First-principles data

- NpBi in Fm-3m: r2SCAN+rVV10 permittivity at 633 nm (ε1) 8.9, permittivity at 633 nm (ε2) 11
- Cr3SiB4 in Pmmm, No. 47: r²SCAN computed band gap 0.00 eV